According to PBEsol ΔSCF on r2SCAN+rVV10 geometries, a surface Pd atom (bonded to H and 9 Pd; level with the adsorbate-free surface's top heavy atom; one of 3 alike) beside reacted HBr (split into Br (on Pd) and H (on Pd)) on clean Pd(111) (coverage 0.95 per nm²) (remark: other products may be lower) has a BE(Pd 3d5/2) relative to the Fermi edge with single-line experimental calibration of 335.01 eV and a Pd 3d5/2 relative binding energy (substrate line set to zero) of -0.07 eV.